{"compound": "monoclinic strontium scandate", "space_group": "C2/m, monoclinic", "method": "r2SCAN+D3(BJ)", "lowest zone-centre optic mode frequency (negative when imaginary) [cm-1]": 60.07}
{"compound": "K2CaCdSb2", "space_group": "P-4m2", "method": "AM05", "lowest zone-centre optic mode frequency (negative when imaginary) [cm-1]": 70.28}
{"compound": "C2INO", "space_group": "P-1", "system": "on the lattice of C2BrNO", "method": "rVV10", "lowest zone-centre optic mode frequency (negative when imaginary) [cm-1]": 38.94}
{"compound": "cubic magnesium hexafluorostannate", "space_group": "Fm-3m, cubic", "method": "LDA", "lowest zone-centre optic mode frequency (negative when imaginary) [cm-1]": -89.90}
{"compound": "tetragonal CeCuOSe", "space_group": "P4/nmm, tetragonal", "method": "MACE-MPA-0 (machine-learned potential)", "lowest zone-centre optic mode frequency (negative when imaginary) [cm-1]": 57.18}
{"compound": "SrGaH5", "space_group": "F-43m", "system": "on the lattice of BaGaH5", "method": "PET-OMAD-S+D3(BJ) (machine-learned potential)", "lowest zone-centre optic mode frequency (negative when imaginary) [cm-1]": -421.4}
{"compound": "monoclinic AlBr₂", "space_group": "C2/m, monoclinic", "method": "HSE06+D3", "lowest zone-centre optic mode frequency (negative when imaginary) [cm-1]": 28.53}
{"compound": "monoclinic Sc₂In₃YN₆", "space_group": "C2/m, monoclinic", "method": "r2SCAN", "lowest zone-centre optic mode frequency (negative when imaginary) [cm-1]": 106.0, "directionally averaged lattice thermal conductivity κL at 300 K [W/m·K]": 8.107, "direction-averaged lattice contribution to the thermal conductivity at 300 K with every element isotopically pure [W/m·K]": 8.111}